DFT results

Task: estimate the PBEsol ΔSCF on r2SCAN geometries result for C incorporated on the O sublattice neighboring Y incorporated on the Zr sublattice in monoclinic ZrO$_{2}$ (P2$_{1}$/c) (charge +3, on the O site with 3 Zr at 2.05 to 2.16 Å, atom: C with 2 O at 1.30 to 1.33 Å and 2 Zr at 2.45 to 2.62 Å, part of the defect) (remark: such values missed their lab check; less sure, as charge may have moved towards the hole).
Answer: C 1s core-level binding energy shift relative to interstitial C in charge state +4 -3.01 eV

Task: estimate the PBEsol ΔSCF on r2SCAN+rVV10 geometries result for a surface O atom (bonded to Si, and to P of the adsorbate; 0.4 Å below the adsorbate-free surface's top heavy atom; one of 2 alike) beside the adsorbed product of the step O-H* + O-PCl2* → (O)2PCl* + HCl (earlier: PCl3 binds at O-H and loses Cl as HCl) on amorphous SiO2 with 4.1 OH per nm² (coverage 0.69 per nm²) (remark: its lab check passed, but had no case like this; one small patch, and a learned potential made the glass; the surface is metastable, as it has a lower form; the product may have lower forms).
Answer: binding energy E$_{b}$ of the oxygen 1s level with respect to the vacuum level of the surface without adsorbates (calibrated to one measured line) 538.61 eV and ΔE$_{B}$(O 1s) relative to the substrate line 0.45 eV